{"formula": "Sb in place of one Rh atom 3.7 Å below the Rh(100) surface", "xc": "r2SCAN+rVV10 on rescaled rev-vdW-DF2 geometries", "remark": "the same calculation in rev-vdW-DF2 missed its lab check on pure metals", "substitution energy (Sb taken from gaseous SbH3 minus 3/2 H2, Rh returned to solid Rh) [eV]": -1.78}
{"formula": "hydroxylated α-Al₂O₃(0001) surface with 15.3 bridging OH groups per nm²", "case": "P atom (bonded to 5 F, and to O of the surface) of intact adsorbed PF5, surface concentration Γ = 0.73 nm⁻²", "xc": "r2SCAN ΔSCF on r2SCAN+rVV10 geometries", "remark": "its lab check passed, but had no case like this; at best metastable, as a reacted form is lower; a bond of the surface opens", "core-level P 2p3/2 binding energy (from the vacuum level of the adsorbate-free surface, calibrated to one measured line) [eV]": 140.75}
{"formula": "isolated Mo adatom on one Co layer pseudomorphic with Cu(100)", "xc": "PBEsol", "remark": "the adatom is metastable, as it's lower once it enters or rearranges the surface; the added element's arrangement is assumed", "energy change on exchange with a surface atom [eV]": -0.064}
{"formula": "adsorbed layer of H atoms on Pt(111)", "case": "supercell area of 1.29 nm²", "xc": "rev-vdW-DF2", "work function (14.8 per nm²) [eV]": 5.33, "mean Bader charge per adsorbate (14.8 per nm²) [e]": -0.03, "work function (17.1 per nm²) [eV]": 5.15, "mean Bader charge per adsorbate (17.1 per nm²) [e]": -0.01, "work function (21.8 per nm²) [eV]": 4.61, "mean Bader charge per adsorbate (21.8 per nm²) [e]": 0.01}
{"formula": "Ba₂NiSi₃", "sg": "P-62m", "case": "r²SCAN geometry", "xc": "HSE06", "ballistic conductance per area (across the (0001) plane) [×10¹⁵ S/m²]": 0.417, "ballistic conductance per area (across the (10-10) plane) [×10¹⁵ S/m²]": 0.0976, "ballistic conductance per area (across the (11-20) plane) [×10¹⁵ S/m²]": 0.0981, "ballistic conductance per area (across the (10-11) plane) [×10¹⁵ S/m²]": 0.391}
{"formula": "hydrogen interstitial (H_i) in low-density amorphous InGaZnO₄, density 4.75 g/cc", "case": "S5 (168-atom structural model)", "xc": "HSE06", "remark": "a learned potential made the glass; the activation energy is too high, to judge by measurements", "long-range migration barrier from the deepest site (charge +1) [eV]": 1.58}
{"formula": "Σ21 (4-21)[11-2] symmetric tilt grain boundary in bcc Mo", "xc": "RPBE", "remark": "not checked against measurements", "work of separation [J/m²]": 3.84}
{"formula": "Ta on Ru's site in amorphous Ru37Ta37N26", "case": "mean over sites", "xc": "RPBE on r2SCAN geometries", "remark": "not checked against measurements; a learned potential made the glass; only 2 sites gave a value", "substitution energy (against bulk Ta and bulk Ru) [eV]": -0.05}
{"formula": "(001) face of bare monoclinic HfO₂", "case": "ordered monolayer of the phosphonic acid C12H11O3P (R-PO(OH)2 → RPO3H* + H*, R = biphenyl-4-yl, H* on a surface anion), 2-molecule cell, 3.79 molecules/nm²", "xc": "rev-vdW-DF2", "remark": "this kind of calculation missed its lab check; such changes were mostly too negative; includes a rearrangement of the surface", "change in work function on coating (the step in the vacuum level, with no band bending) [eV]": -1.89}
{"formula": "gaseous MoSF4", "case": "name: tetrafluorosulfidomolybdenum", "xc": "r2SCAN-D4//ωB97X-D3(BJ)", "remark": "not checked against measurements", "vertical ionization energy [eV]": 11.68, "adiabatic ionization energy (the cation is rearranged) [eV]": 11.06, "vertical electron affinity [eV]": 2.33, "adiabatic electron affinity [eV]": 2.91, "anion vertical detachment energy [eV]": 3.17}
{"formula": "solid Ti(C5H5)(NMe2)2Cl", "case": "molecular crystal, space group P21/c, 4 formula units per primitive cell", "xc": "r2SCAN+rVV10//rev-vdW-DF2", "remark": "the same calculation in rev-vdW-DF2 missed its lab check on differences between like compounds; melting and decomposition are ignored", "log10 of the vapor pressure in Pa (25 °C)": -1.0, "log10 of the vapor pressure in Pa (75 °C)": 1.4, "log10 of the vapor pressure in Pa (125 °C)": 3.2, "sublimation temperature at a vapor pressure of 1 Torr [K]": 366}
{"formula": "Al₃Sc", "sg": "Pm-3m", "case": "Rh diffusion via vacancies, substitutional on the Al site, paired with V_Al", "xc": "optB86b-vdW on r2SCAN geometries", "remark": "not checked against measurements", "solute-vacancy binding energy (positive if they attract) [eV]": -0.13}
{"formula": "H₂ adsorbed on CO-precovered Ir(111) with 5.8 CO per nm²", "case": "supercell area of 1.03 nm²", "xc": "rev-vdW-DF2", "H-H bond length within the adsorbate [Å]": 0.75}
{"formula": "clean (100)-oriented TiN surface", "case": "surface Ti atom (bonded to 5 N, and to Cl of the adsorbate; 0.1 Å below the adsorbate-free surface's top heavy atom; one of 3 alike) beside reacted Si(nPr)Cl3 (split into C3H7Cl2Si (on Ti) and Cl (on Ti)), surface concentration Γ = 0.86 nm⁻²", "xc": "r2SCAN ΔSCF on r2SCAN+rVV10 geometries", "remark": "its lab check passed, but had no case like this; other products may be lower", "core-level Ti 2p3/2 binding-energy shift (relative to the substrate's own line) [eV]": 0.23, "initial-state part of the Ti 2p3/2 shift (relative to the substrate's own line) [eV]": 0.35, "final-state (screening) part of the Ti 2p3/2 shift (relative to the substrate's own line) [eV]": -0.12}
{"formula": "cleavage of the Al–N(CH₃)₂ bond in Al(N(CH₃)₂)(acac)* to form Al(acac)* and N(CH₃)₂* on Al/Rh-terminated RhAl(110)", "case": "acac: acetylacetonate", "xc": "harmonic transition-state theory on rev-vdW-DF2", "remark": "this method missed its lab check on barriers", "log10 of the forward rate constant in s⁻¹ (200 °C)": 2.7, "log10 of the forward rate constant in s⁻¹ (300 °C)": 4.6, "log10 of the forward rate constant in s⁻¹ (400 °C)": 6.0, "log10 of the backward rate constant in s⁻¹ (300 °C, per site at unit coverages)": 8.7}
{"formula": "fluorinated (-111) surface of monoclinic ZrO₂ with 18.0 F atoms per nm²", "case": "reaction Zr(HCOO)4* → Zr vacancy + Zr(HCOO)4(g) at a top Zr atom (originally bonded to already come out onto the surface, 6.4 Å from its site, and has 6 F), after surface restructuring, in a cell of 1.33 nm²", "xc": "r2SCAN+rVV10", "remark": "not checked against measurements; includes a rearrangement of the surface; the surface has many rebuilt forms, and lower ones may exist; the surface is metastable, as it has a lower form", "desorption energy of the etch product [eV]": 3.96}